Computed values

- LiSe2NbO7 [Cmcm]: r2SCAN+D3(BJ) theoretical smallest direct gap 2.761 eV
- Pb4Zn2SeTe5 [Pm], uniaxial strain ∥ [100]: +1%, transverse dimensions constant: PBE0@PBE theoretical smallest direct gap 2.101 eV
- WO2F2 [Pmc21]: HSE06@PBE theoretical smallest direct gap 4.685 eV
- Sc4InN5 [R-3m], biaxially strained by +1.5% in the (0001) plane: PBE theoretical smallest direct gap 1.513 eV
- WMoO6 [Pm], biaxially strained by +1.5% in the (001) plane: PBE0@PBE theoretical smallest direct gap 4.885 eV
- Sc2GeSb2Te7 [P-3m1]: vdW-DF-C09 theoretical smallest direct gap 0.457 eV
- W3MoSe8 [P-6m2], -3% (0001) biaxial strain, out-of-plane dimension fixed: HSE06@PBE theoretical smallest direct gap 2.109 eV
- Cu2TlGaS4 [I-4]: PBE0 theoretical smallest direct gap 1.561 eV
- In2GaAl2P5 [R3m]: HSEsol theoretical smallest direct gap 1.902 eV
- YScAlN3 [P3m1]: LDA theoretical smallest direct gap 1.309 eV
- SnO, atomically thin sheet, in-plane strain: -1.2%, biaxial: WC theoretical smallest direct gap 3.325 eV
- WSeTe, atomically thin sheet, uniaxial strain εyy = -1%, y in-plane and ⊥ shortest lattice vector: HSE06 theoretical smallest direct gap 1.931 eV
- LaBiAl2O6 [P42/mcm], biaxially strained by -1% in the (001) plane: HSE06@PBE theoretical smallest direct gap 4.355 eV
- SiGe [R-3m], uniaxial [11-20] strain of +3%: HSE06@PBE theoretical smallest direct gap 0.788 eV
- InGaS2 [P63mc]: HSE06@PBE theoretical smallest direct gap 1.783 eV
- cubic perovskite CsHgF3: PBEsol theoretical smallest direct gap 2.604 eV